Calculated properties

otherwise H-covered Si(001)-2×1, band of the symmetric Sn-H stretch of SnH3 bonded to Ge (one mode per cell) at the reacting site after the step SnH4(g) → SnH3* + H* (at the two atoms of one dimer (bare Ge and bare Ge)), 2.4 nm² cell | rev-vdW-DF2 (remark: the product may have lower forms) | harmonic vibrational frequency 1818 cm⁻¹
amorphous SiO2 with 4.1 OH per nm², band of the antisymmetric C-H stretch of CH3 bonded to Si (4 modes per cell) at the reacting site after the step O-H* + O-SiMe2(NMe2)* → (O)2SiMe2* + HNMe2 (earlier: SiMe2(NMe2)2 binds at O-H and loses NMe2 as HNMe2), 1.5 nm² cell | DFT-PBEsol (remark: such values missed their lab check in r2SCAN+rVV10; one small patch, and a learned potential made the glass; the product may have lower forms) | intensity-weighted mean harmonic frequency 3050 cm⁻¹
β-Si3N4(0001) with 6.0 Si-H and 6.0 NH per nm², band of the bend of NH bonded to two Si (mixed with the antisymmetric Si-N stretch of NH bonded to two Si; 9 modes per cell), 1.5 nm² cell | DFT-PBEsol (remark: such values missed their lab check in r2SCAN+rVV10) | intensity-weighted mean harmonic frequency 1109 cm⁻¹
hydroxylated (-111) surface of monoclinic HfO2 with 2.3 terminal OH/nm² and 2.3 bridging OH/nm², band of the bend of OH bonded to two Hf (the higher in wavenumber of 2 such; one mode per cell) at the reacting site before the step O-H* + SiMe2(NMe2)2 → O-SiMe2(NMe2)* + HNMe2, 1.3 nm² cell | r2SCAN+rVV10 (remark: such values missed their lab check in r2SCAN+rVV10) | harmonic vibrational frequency 1088 cm⁻¹ | harmonic wavenumber with deuterium substituted for hydrogen 789 cm⁻¹
bare (0001) surface of α-Al2O3, band of the antisymmetric deformation of CH3 bonded to Si (mixed with the antisymmetric deformation of CH3 bonded to N; 6 modes per cell) at the reacting site after the step SiMe3(NMe2) → SiMe3* + NMe2*, 1.4 nm² cell | r2SCAN+rVV10 (remark: such values missed their lab check in r2SCAN+rVV10; the product may have lower forms) | intensity-weighted mean harmonic frequency 1448 cm⁻¹ | harmonic wavenumber with deuterium substituted for hydrogen 1044 cm⁻¹